Relaxed structures from a DFT study of Ge on As's site at the Ga core of the 30° Shockley partial in GaAs (F-43m)

They can include metastable forms and reference structures, such as a clean host or a free molecule. Learned potentials proposed many of the starting structures, and made any amorphous part.

The defect in the perfect supercell (As287Ga288Ge, charge -1), relaxed in r2SCAN:
576
Lattice="20.8284 -19.6372 0 20.8284 19.6372 0 0 0 16.0337" pbc="T T T"
As 20.827 -17.183 0
Ga 23.14 -16.365 0.001
As 16.199 -13.909 0.001
As 23.141 -13.91 0.001
Ga 18.512 -13.091 0.001
Ga 25.455 -13.09 0.001
As 11.571 -10.636 0
As 18.513 -10.636 0.001
As 25.456 -10.636 0.001
Ga 13.885 -9.818 0
Ga 20.828 -9.818 0
Ga 27.771 -9.815 -0.001
As 13.885 -7.363 0
As 20.828 -7.364 0
As 27.774 -7.362 0
Ga 9.256 -6.545 0
Ga 16.199 -6.545 0
Ga 23.143 -6.546 0
As 9.257 -4.09 0
As 16.199 -4.09 0
As 23.142 -4.091 0
As 30.088 -4.084 0.012
Ga 4.627 -3.272 0
Ga 11.57 -3.271 0
Ga 18.514 -3.273 0
Ga 25.459 -3.276 -0.001
As 4.627 -0.818 0
As 11.571 -0.817 0
As 18.515 -0.818 0
As 25.461 -0.82 0
As 32.394 -0.824 0.012
As 39.342 -0.821 -0.002
Ga 6.941 0.001 0
Ga 13.885 0.002 0
Ga 20.83 0 0
As 6.942 2.455 0
As 13.886 2.456 0
As 20.83 2.454 0
As 27.774 2.451 0
As 34.714 2.451 0.001
Ga 9.256 3.275 0.001
Ga 16.201 3.274 0
Ga 23.146 3.272 0
Ga 30.089 3.271 -0.001
Ga 37.025 3.271 -0.001
As 9.257 5.728 0
As 16.201 5.727 0
As 23.144 5.727 0
As 30.085 5.728 0
Ga 18.514 6.548 0
Ga 25.459 6.545 0
Ga 32.4 6.545 0
Ga 11.571 6.551 0.001
As 18.513 9.002 -0.001
As 25.457 9 0
Ga 13.891 9.822 0.007
Ga 20.826 9.82 0
Ga 27.771 9.819 0
As 20.827 12.274 -0.001
As 27.771 12.274 0
Ga 16.188 13.1 0.002
Ga 23.14 13.092 0
As 23.143 15.546 0
Ga 18.512 16.358 0.007
Ga 20.823 19.635 0.001
Ga 19.667 -16.367 2.004
As 19.669 -13.911 2.005
As 26.614 -13.908 2.005
Ga 15.042 -13.092 2.004
Ga 21.983 -13.092 2.005
As 15.042 -10.636 2.005
As 21.984 -10.637 2.005
As 28.93 -10.634 2.004
Ga 10.414 -9.818 2.004
Ga 17.356 -9.818 2.005
Ga 24.299 -9.818 2.005
Ga 31.246 -9.811 2.001
As 10.414 -7.363 2.004
As 17.356 -7.363 2.005
As 24.299 -7.364 2.005
As 31.247 -7.359 1.999
Ga 12.727 -6.545 2.004
Ga 19.671 -6.546 2.004
Ga 26.616 -6.546 2.003
Ga 33.566 -6.537 1.994
As 5.786 -4.09 2.004
As 12.728 -4.09 2.004
As 19.67 -4.091 2.004
As 26.607 -4.092 2.009
As 33.547 -4.084 2.005
Ga 8.099 -3.271 2.004
Ga 15.042 -3.272 2.004
Ga 21.986 -3.274 2.004
Ga 28.925 -3.279 2
Ga 35.866 -3.285 1.994
As 1.157 -0.819 2.005
As 8.099 -0.817 2.004
As 15.043 -0.817 2.004
As 21.987 -0.819 2.004
As 28.931 -0.82 2.006
As 35.867 -0.825 1.999
Ga 3.469 0 2.005
Ga 10.413 0.002 2.005
Ga 17.358 0 2.004
Ga 24.304 -0.003 2.003
Ga 31.247 0.005 2
Ga 38.179 -0.007 2.001
As 3.471 2.455 2.005
As 10.414 2.456 2.005
As 17.358 2.454 2.004
As 24.302 2.453 2.004
As 31.24 2.461 2.009
As 38.183 2.451 2.004
Ga 5.784 3.275 2.005
Ga 12.729 3.276 2.005
Ga 19.673 3.273 2.004
Ga 26.618 3.27 2.003
Ga 33.557 3.271 2.003
As 12.729 5.728 2.005
As 19.672 5.727 2.004
As 26.615 5.726 2.004
As 33.556 5.727 2.005
Ga 15.046 6.544 2.007
Ga 21.987 6.546 2.004
Ga 28.929 6.546 2.004
Ga 8.1 6.55 2.004
As 15.046 8.993 2.008
As 21.986 9 2.004
As 28.928 9.001 2.004
Ga 17.357 9.821 2.006
Ga 24.299 9.819 2.004
As 17.357 12.274 2.002
As 24.3 12.273 2.004
Ga 19.669 13.091 2.005
Ga 26.613 13.093 2.004
As 19.679 15.545 2.008
Ga 21.988 16.363 2.007
As 20.826 -17.184 4.008
Ga 23.14 -16.365 4.009
As 16.198 -13.912 4.009
As 23.142 -13.91 4.009
Ga 18.511 -13.093 4.009
Ga 25.456 -13.09 4.009
As 11.571 -10.636 4.009
As 18.512 -10.637 4.009
As 25.457 -10.636 4.009
Ga 13.884 -9.818 4.009
Ga 20.827 -9.819 4.009
Ga 27.773 -9.815 4.008
As 13.884 -7.363 4.009
As 20.827 -7.364 4.009
As 27.774 -7.362 4.008
Ga 9.256 -6.544 4.008
Ga 16.199 -6.545 4.008
Ga 23.142 -6.546 4.009
Ga 30.092 -6.543 4.004
As 9.258 -4.09 4.008
As 16.198 -4.09 4.008
As 23.138 -4.092 4.011
As 30.086 -4.089 4.008
As 37.028 -4.091 4.006
Ga 4.63 -3.272 4.01
Ga 11.571 -3.271 4.008
Ga 18.513 -3.273 4.008
Ga 25.454 -3.275 4.011
Ga 32.409 -3.28 4.007
As 4.628 -0.817 4.009
As 11.571 -0.817 4.009
As 18.515 -0.819 4.008
As 25.458 -0.819 4.01
As 32.398 -0.821 4.008
As 39.34 -0.82 4.007
Ga 6.942 0.002 4.009
Ga 13.886 0.002 4.009
Ga 20.83 -0.001 4.008
Ga 27.776 -0.003 4.007
Ga 34.713 -0.008 4.004
As 6.943 2.456 4.009
As 13.886 2.455 4.009
As 20.83 2.454 4.008
As 27.772 2.454 4.01
As 34.712 2.451 4.008
Ga 9.257 3.276 4.009
Ga 16.202 3.272 4.01
Ga 23.145 3.272 4.008
Ga 30.086 3.276 4.011
Ga 37.025 3.269 4.008
As 9.258 5.73 4.008
As 16.203 5.724 4.011
As 23.144 5.726 4.008
As 30.084 5.731 4.01
Ga 18.516 6.546 4.009
Ga 25.459 6.545 4.008
Ga 32.4 6.545 4.009
Ga 11.573 6.551 4.008
As 11.573 9.003 4.007
As 18.516 8.999 4.009
As 25.458 9 4.008
Ga 13.889 9.822 4.008
Ga 20.829 9.818 4.009
Ga 27.771 9.82 4.008
As 13.885 12.274 4.006
As 20.83 12.272 4.009
As 27.771 12.275 4.008
Ga 16.2 13.091 4.007
Ga 23.142 13.091 4.009
As 23.147 15.546 4.011
Ga 18.512 16.36 4.008
Ga 20.824 19.634 4.008
Ga 19.668 -16.367 6.013
As 19.669 -13.911 6.013
As 26.614 -13.908 6.013
Ga 15.041 -13.093 6.013
Ga 21.983 -13.092 6.013
As 15.041 -10.637 6.013
As 21.985 -10.637 6.013
As 28.93 -10.634 6.013
Ga 10.414 -9.818 6.013
Ga 17.355 -9.819 6.013
Ga 24.3 -9.818 6.013
As 10.414 -7.363 6.013
As 17.355 -7.364 6.013
As 24.3 -7.364 6.013
As 31.244 -7.361 6.013
Ga 12.727 -6.544 6.013
Ga 19.67 -6.546 6.013
Ga 26.617 -6.545 6.013
Ga 33.562 -6.546 6.013
As 5.789 -4.09 6.013
As 12.728 -4.09 6.013
As 19.667 -4.092 6.013
As 26.614 -4.091 6.013
As 33.557 -4.092 6.013
Ga 8.101 -3.271 6.013
Ga 15.042 -3.272 6.013
Ga 21.982 -3.273 6.013
Ga 28.933 -3.277 6.013
Ga 35.873 -3.279 6.013
As 1.156 -0.819 6.013
As 8.1 -0.817 6.013
As 15.043 -0.818 6.013
As 21.986 -0.819 6.013
As 28.93 -0.82 6.013
As 35.869 -0.821 6.013
Ga 3.469 0 6.013
Ga 10.414 0.003 6.013
Ga 17.359 -0.001 6.013
Ga 24.302 -0.001 6.013
Ga 31.248 -0.004 6.013
Ga 38.182 -0.005 6.013
As 3.47 2.455 6.013
As 10.415 2.457 6.013
As 17.36 2.452 6.013
As 24.301 2.454 6.013
As 31.241 2.454 6.013
As 38.183 2.452 6.013
Ga 5.784 3.275 6.013
Ga 12.729 3.276 6.013
Ga 19.674 3.272 6.013
Ga 26.616 3.272 6.013
Ga 33.557 3.268 6.013
As 12.729 5.729 6.013
As 19.674 5.726 6.013
As 26.615 5.727 6.013
As 33.556 5.726 6.013
Ga 8.101 6.55 6.013
Ga 15.045 6.547 6.013
Ga 21.988 6.545 6.013
Ga 28.928 6.55 6.013
As 15.044 9 6.013
As 21.988 8.999 6.013
As 28.927 9.004 6.013
Ga 10.418 9.823 6.013
Ga 17.358 9.82 6.013
Ga 24.301 9.818 6.013
As 17.358 12.273 6.013
As 24.301 12.273 6.013
Ga 19.671 13.091 6.013
Ga 26.614 13.092 6.013
As 19.672 15.545 6.013
Ga 21.985 16.363 6.013
As 20.826 -17.184 8.017
Ga 23.139 -16.365 8.017
As 16.198 -13.912 8.017
As 23.142 -13.91 8.017
Ga 18.512 -13.093 8.017
Ga 25.456 -13.09 8.017
As 11.571 -10.636 8.017
As 18.512 -10.637 8.017
As 25.457 -10.636 8.017
Ga 13.884 -9.818 8.017
Ga 20.827 -9.819 8.017
Ga 27.773 -9.815 8.018
As 13.884 -7.363 8.017
As 20.827 -7.364 8.017
As 27.774 -7.362 8.018
Ga 9.256 -6.545 8.017
Ga 16.199 -6.545 8.017
Ga 23.142 -6.546 8.017
Ga 30.092 -6.543 8.022
As 9.257 -4.09 8.017
As 16.198 -4.09 8.017
As 23.138 -4.092 8.015
As 30.087 -4.089 8.019
As 37.028 -4.091 8.02
Ga 4.63 -3.272 8.016
Ga 11.571 -3.271 8.017
Ga 18.513 -3.273 8.018
Ga 25.454 -3.275 8.016
Ga 32.409 -3.28 8.019
As 4.628 -0.817 8.017
As 11.571 -0.817 8.017
As 18.515 -0.819 8.018
As 25.458 -0.819 8.017
As 32.398 -0.821 8.018
As 39.34 -0.821 8.019
Ga 6.942 0.002 8.017
Ga 13.886 0.002 8.017
Ga 20.83 -0.001 8.018
Ga 27.776 -0.003 8.019
Ga 34.713 -0.008 8.022
As 6.943 2.456 8.017
As 13.886 2.455 8.017
As 20.83 2.454 8.018
As 27.772 2.453 8.017
As 34.713 2.451 8.018
Ga 9.257 3.276 8.017
Ga 16.202 3.272 8.016
Ga 23.145 3.272 8.018
Ga 30.086 3.276 8.016
Ga 37.026 3.269 8.018
As 9.258 5.73 8.017
As 16.203 5.724 8.015
As 23.144 5.726 8.018
As 30.084 5.731 8.015
Ga 18.516 6.546 8.017
Ga 25.459 6.545 8.018
Ga 32.4 6.545 8.017
Ga 11.573 6.55 8.018
As 11.573 9.003 8.018
As 18.516 8.999 8.017
As 25.458 9 8.018
Ga 13.889 9.821 8.018
Ga 20.829 9.818 8.017
Ga 27.771 9.82 8.018
As 13.886 12.273 8.02
As 20.83 12.272 8.017
As 27.771 12.275 8.018
Ga 16.2 13.091 8.018
Ga 23.142 13.091 8.017
As 23.147 15.546 8.015
Ga 18.512 16.36 8.018
Ga 20.824 19.634 8.018
Ga 19.667 -16.367 10.022
As 19.669 -13.911 10.021
As 26.614 -13.908 10.021
Ga 15.042 -13.092 10.021
Ga 21.983 -13.092 10.021
As 15.042 -10.636 10.021
As 21.984 -10.637 10.021
As 28.93 -10.634 10.022
Ga 10.414 -9.818 10.021
Ga 17.356 -9.818 10.021
Ga 24.299 -9.818 10.021
Ga 31.246 -9.811 10.025
As 10.414 -7.363 10.021
As 17.356 -7.363 10.021
As 24.299 -7.364 10.021
As 31.247 -7.359 10.027
Ga 12.728 -6.545 10.021
Ga 19.671 -6.546 10.021
Ga 26.616 -6.546 10.024
Ga 33.566 -6.537 10.032
As 5.786 -4.09 10.021
As 12.728 -4.09 10.022
As 19.67 -4.091 10.021
As 26.607 -4.091 10.017
As 33.547 -4.085 10.021
Ga 8.099 -3.272 10.021
Ga 15.042 -3.272 10.022
Ga 21.986 -3.274 10.022
Ga 28.924 -3.279 10.026
Ga 35.866 -3.285 10.032
As 1.157 -0.819 10.021
As 8.099 -0.817 10.021
As 15.043 -0.817 10.021
As 21.987 -0.819 10.022
As 28.931 -0.821 10.02
As 35.867 -0.825 10.027
Ga 3.469 0 10.021
Ga 10.413 0.002 10.021
Ga 17.358 0 10.022
Ga 24.304 -0.003 10.023
Ga 31.247 0.005 10.026
Ga 38.179 -0.007 10.025
As 3.471 2.455 10.021
As 10.414 2.456 10.021
As 17.358 2.454 10.022
As 24.302 2.453 10.022
As 31.24 2.461 10.017
As 38.183 2.451 10.023
Ga 5.784 3.275 10.021
Ga 12.729 3.275 10.021
Ga 19.673 3.273 10.022
Ga 26.618 3.27 10.023
Ga 33.557 3.27 10.023
As 12.729 5.728 10.021
As 19.672 5.727 10.022
As 26.615 5.726 10.022
As 33.556 5.727 10.021
Ga 15.046 6.543 10.018
Ga 21.987 6.546 10.022
Ga 28.929 6.546 10.022
Ga 8.1 6.55 10.022
As 15.047 8.992 10.018
As 21.986 9 10.022
As 28.928 9.001 10.022
Ga 17.357 9.821 10.02
Ga 24.299 9.819 10.022
As 17.357 12.274 10.024
As 24.3 12.273 10.022
Ga 19.669 13.091 10.02
Ga 26.613 13.093 10.021
As 19.68 15.545 10.018
Ga 21.988 16.363 10.018
As 20.827 -17.183 12.026
Ga 23.14 -16.364 12.025
As 16.199 -13.91 12.025
As 23.141 -13.909 12.025
Ga 18.512 -13.091 12.025
Ga 25.455 -13.09 12.025
As 11.571 -10.636 12.025
As 18.513 -10.636 12.025
As 25.456 -10.636 12.025
Ga 13.885 -9.818 12.026
Ga 20.827 -9.818 12.025
Ga 27.771 -9.815 12.027
As 13.885 -7.363 12.025
As 20.828 -7.364 12.025
As 27.774 -7.363 12.026
Ga 9.256 -6.545 12.026
Ga 16.199 -6.545 12.026
Ga 23.143 -6.546 12.026
Ga 30.092 -6.537 12.037
As 9.257 -4.09 12.026
As 16.199 -4.09 12.026
As 23.142 -4.091 12.026
As 30.089 -4.084 12.014
As 37.038 -4.084 12.034
Ga 4.627 -3.273 12.025
Ga 11.57 -3.271 12.026
Ga 18.514 -3.273 12.026
Ga 25.46 -3.276 12.027
As 4.627 -0.818 12.026
As 11.571 -0.817 12.025
As 18.515 -0.818 12.026
As 25.461 -0.82 12.026
As 32.394 -0.824 12.015
As 39.342 -0.82 12.028
Ga 6.941 0.001 12.025
Ga 13.885 0.002 12.026
Ga 20.83 0 12.026
Ga 27.78 -0.006 12.028
Ga 34.708 -0.01 12.037
As 6.942 2.455 12.025
As 13.886 2.456 12.026
As 20.83 2.454 12.026
As 27.774 2.452 12.026
As 34.713 2.451 12.026
Ga 9.256 3.275 12.025
Ga 16.201 3.274 12.026
Ga 23.146 3.272 12.026
Ga 30.089 3.271 12.027
Ga 37.025 3.271 12.027
As 9.257 5.728 12.026
As 16.201 5.727 12.026
As 23.144 5.727 12.026
As 30.085 5.728 12.026
Ga 18.514 6.548 12.026
Ga 25.459 6.545 12.026
Ga 32.4 6.545 12.026
Ga 11.571 6.551 12.025
As 11.573 9.001 12.027
As 18.513 9.001 12.027
As 25.457 9 12.026
Ga 13.891 9.822 12.018
Ga 20.826 9.82 12.026
Ga 27.771 9.819 12.026
As 13.882 12.261 12.033
As 20.827 12.274 12.027
As 27.771 12.274 12.026
Ga 16.188 13.1 12.024
Ga 23.14 13.092 12.026
As 23.143 15.546 12.026
Ga 18.513 16.358 12.019
Ga 20.823 19.635 12.025
Ga 32.426 -3.292 12.071
Ga 19.671 -16.36 14.03
As 19.672 -13.906 14.03
As 26.61 -13.912 14.03
Ga 15.041 -13.092 14.03
Ga 21.985 -13.089 14.03
As 15.042 -10.636 14.03
As 21.985 -10.635 14.03
As 28.923 -10.643 14.03
Ga 10.414 -9.818 14.03
Ga 17.356 -9.818 14.03
Ga 24.3 -9.817 14.03
Ga 31.235 -9.815 14.03
As 10.414 -7.363 14.03
As 17.356 -7.363 14.03
As 24.3 -7.363 14.03
As 31.251 -7.375 14.03
Ga 12.727 -6.545 14.03
Ga 19.671 -6.546 14.03
Ga 26.617 -6.545 14.03
Ga 33.557 -6.493 14.029
As 5.786 -4.09 14.03
As 12.728 -4.09 14.03
As 19.671 -4.091 14.03
As 26.617 -4.09 14.03
Ge 33.558 -4.092 14.03
Ga 8.099 -3.271 14.03
Ga 15.042 -3.271 14.03
Ga 21.986 -3.274 14.03
Ga 28.942 -3.284 14.03
Ga 35.821 -3.292 14.03
As 1.155 -0.82 14.03
As 8.099 -0.817 14.03
As 15.043 -0.817 14.03
As 21.987 -0.819 14.03
As 28.936 -0.824 14.03
As 35.884 -0.824 14.03
Ga 3.467 -0.001 14.03
Ga 10.413 0.002 14.03
Ga 17.358 0.001 14.03
Ga 24.304 -0.003 14.03
Ga 31.258 -0.009 14.03
Ga 38.179 0.005 14.03
As 3.468 2.453 14.03
As 10.414 2.456 14.03
As 17.358 2.454 14.03
As 24.302 2.453 14.03
As 31.243 2.451 14.03
As 38.19 2.461 14.03
Ga 5.782 3.272 14.03
Ga 12.728 3.277 14.03
Ga 19.673 3.274 14.03
Ga 26.619 3.27 14.03
Ga 33.557 3.269 14.03
As 12.729 5.729 14.03
As 19.672 5.728 14.03
As 26.616 5.726 14.03
As 33.556 5.727 14.03
Ga 8.096 6.544 14.03
Ga 21.986 6.546 14.03
Ga 28.93 6.546 14.03
Ga 15.044 6.55 14.03
As 15.041 9 14.03
As 21.985 9 14.03
As 28.928 9.001 14.03
Ga 17.353 9.825 14.03
Ga 24.299 9.819 14.03
As 17.351 12.277 14.03
As 24.299 12.274 14.03
Ga 19.663 13.093 14.03
Ga 26.612 13.093 14.03
As 19.67 15.547 14.03
Ga 21.981 16.362 14.03
Ga 30.092 -6.537 16.023
As 37.038 -4.084 16.026
Ga 32.425 -3.292 15.989
Ga 27.78 -0.006 16.032
Ga 34.708 -0.01 16.023
As 11.573 9.001 16.032
As 13.882 12.261 16.026
